Calculated properties

LaY2In3Se6 (C2/m, monoclinic), C2/m ordered phase, 56% dissimilar pairs | DFT-PBEsol | theoretical E_gap 0.49 eV
Sc2OsAg (P4/mmm, tetragonal) | hybrid DFT (HSE06) | theoretical E_gap 0.00 eV
Mo4NiGaC2 (P-6m2, hexagonal), keeping the V4NiGaC2 lattice | DFT (LDA) | theoretical E_gap 0.00 eV
SrMgSSe (R3m, rhombohedral) | B1WC | theoretical E_gap 3.31 eV
PbHfSiO5 (C2/c, monoclinic) | DFT (LDA) | theoretical E_gap 3.33 eV
C4H20B4Cl2N2O6 (P-1), +0.8% uniaxial strain along [010] | GW (G0W0@r2SCAN) | theoretical E_gap 7.18 eV
Ir2Ni (P-3m1), +0.75% biaxial strain in the (11-20) plane | PBEsol+SOC | theoretical E_gap 0.00 eV
CsTlMnCl4Br2 (I-4m2, tetragonal) | hybrid DFT (HSE06) | theoretical E_gap 1.42 eV